Calculated properties

junction between (0001)-oriented Y3Si5 and (111)-oriented Si
functional: r2SCAN meta-GGA
remark: an idealized interface; this method failed its lab check
electron SBH: 0.10 eV
Φ_Bp: 0.68 eV

GaN(100) (F-43m) covered by WC(10-10) (P-6m2)
functional: r2SCAN+rVV10 with HSE06 band edges
remark: this method failed a lab check: a barrier's change between two metals on one substrate
n-type barrier height: 0.82 eV
p-type barrier height: 2.19 eV